{"formula": "isolated Au(ads) at step B (triangular microfacet) of Hf(0001)", "xc": "r2SCAN+rVV10", "remark": "the slab's magnetism may be an artefact", "step-foot site energy referenced to the terrace [eV]": -0.356}
{"formula": "dimolybdenum carbide", "sg": "Pbcn, No. 60", "case": "oxygen diffusing interstitially", "xc": "r2SCAN+rVV10 on rescaled r2SCAN geometries", "remark": "not checked against measurements; the lowest interstitial has a host atom off its site, which may take a high barrier to reach; in the undisturbed crystal it would dissolve less, bind to vacancies more strongly and perhaps move faster; reaching this path from the most stable site may cost more", "3D migration energy barrier E_m without zero-point correction [eV]": 2.05, "ZPE-corrected 3D migration barrier (ZPE from r2SCAN) [eV]": 2.01}